{"formula": "CoCs2F12Pd3", "sg": "P-1, No. 2", "xc": "r2SCAN+U shifted to the HSE06 gap", "n(589 nm) at 10° from the a axis": 2.01, "n(589 nm) at 25° from c": 2.23, "refractive index at 589 nm in a direction 38° from the b axis": 2.64}